Heusler FeCo2Ge (Fm-3m) / hybrid DFT (HSE06) / DOS within ~0.2 eV of EF: 0.119 states/eV per atom / spin polarization near EF: 99.88 % / largest on-site spin moment: 3.309 Bohr magnetons
GeLa₂Ru (Amm2) / PET-OMat-S (machine-learned potential) / B0: 64 GPa
LuScCS (R3m) / HSE12s / volume: 16.4 Å^3/atom
VWIrNi (Pmmm) / DFT (PBEsol) (remark: without LO-TO splitting) / highest phonon wavenumber at q = 0 (without LO–TO splitting): 279 cm^-1